DFT results

With DFT-r2SCAN, we obtain for Cu3Ni2Sc4 in P-3m1 a nearest-neighbour Cu–Cu distance of 2.52 angstrom, a closest Ni–Cu contact distance of 2.59 angstrom, a closest Sc–Ni contact distance of 2.61 angstrom and a closest Sc–Cu contact distance of 2.71 angstrom.

With DFT-r2SCAN, we obtain for InZn5Sc2 in Cmcm a reflectance (λ = 450 nm) of 42 %, a reflectance (λ = 550 nm) of 48 %, a reflectance (λ = 633 nm) of 60 % and a reflectance (λ = 650 nm) of 61 %.

Calculations on C17H19MnO2 in P-1 with r²SCAN+rVV10 yield a total magnetic moment per atom of 0.0 μ_B/atom.

With r²SCAN+rVV10, we obtain for ScPbKBr6 in P-31c a formation energy relative to the convex hull of 29 meV per atom, an atomization energy per atom of 3.55 eV atom⁻¹, a crystal density of 4.08 g/cm^3 and an E_form (SOC) of -1.613 eV atom⁻¹.

With DFT-r2SCAN, we obtain for NiW2B2 in P4/mbm an electronic density of states at the Fermi level N(E_F) of 0.35 per eV per atom.

Calculations on Ru5RhGa6 in Immm with DFT-r2SCAN yield a closest Ru–Ga contact distance of 2.58 angstrom and a closest Rh–Ga contact distance of 2.61 angstrom.

With r²SCAN+U, we obtain for Cu6TaO8 in F222 a ħω_p of 0.35 eV, a r.m.s. Fermi speed of 1.26 ×10⁵ m/s, a ρ·λ of 526 ×10⁻¹⁶ Ω m², a minimum plasma frequency of 0.27 eV, a largest principal value of ω_p of 0.40 eV and a best-axis ρλ of 405 ×10⁻¹⁶ Ω m².

Calculations on RbFrH2 in P4/mmm with r²SCAN+rVV10 yield an ab-plane hole mass of 0.53 m_0 and a hole effective mass along the c axis of 1.6 m_0.